Calculated properties

[r²SCAN] Sc-Nb-Co compound ScNb₃Co₈ (R3m), on the lattice of ScZr3Co8: density of electronic states g(E) within roughly 0.4 eV on either side of the Fermi level = 1.012 states/eV per atom, spin polarisation near the Fermi level = -12.94 %, highest spin magnetic moment among all atomic sites = 1.651 Bohr magnetons
[HSE06+D3] Ga4Al4Te3SeS4 (P3m1), -1.5% uniaxial strain along [11-20]: CBM effective mass = 0.52 m_0
[HSE] ZrTi3Pt4In2Sb2 (C2): Pt-site bond length averaged over the 8 nearest neighbours = 2.695 Å
[HSE] lutetium titanium oxide (Lu₃TiO) (Pm3̄m): net magnetization = 0.62 μ_B/atom
[optPBE-vdW] indium gallium thallium selenide (InGa₃Tl₄Se₈) (P3m1), +1% biaxial strain in the (0001) plane: volume = 30.5 Å3/atom
[GGA-PBEsol] yttrium gallium nitride (YGaN₂) (P3m1): C13 = 102.5 GPa, C33 = 220.9 GPa, C44 = 23.72 GPa, VRH Poisson's ratio = 0.366, isotropic aggregate V_P = 5.883 km s⁻¹, polycrystalline transverse sound velocity = 2.701 km s⁻¹
[r²SCAN] strontium calcium chromium oxide (SrCaCr₂O₈) (I4̄m2): calculated smallest valence-to-conduction band gap at the same k-point = 2.684 eV
[HSE] lanthanum zirconate pyrochlore, +2.4% biaxial strain in the (111) plane: calculated band gap = 5.57 eV